Task: estimate the PBEsol ΔSCF on r2SCAN+rVV10 geometries result for a surface In atom (bonded to 5 O, and to F of the adsorbate; 1.0 Å below the adsorbate-free surface's top heavy atom; one of 4 alike) beside reacted NF3 (split into NO (with O from the slab, on O) and 3 × F (on In)) on bare (111) slab of bixbyite-phase In₂O₃ (coverage 0.56 per nm²) (remark: its lab check passed, but had no case like this; its calibration, in a metal, may not carry over; other products may be lower).
Answer: In 3d5/2 core-level binding energy (CLBE, from the surface's pre-adsorption vacuum level, aligned to one measured peak) 449.62 eV